acetylacetonate species Rh(C2H4)(acac) adsorbed on the (100) face of rhodium, acac: acetylacetonate
functional: rev-vdW-DF2
d_max(C-O) within the adsorbate: 1.36 Å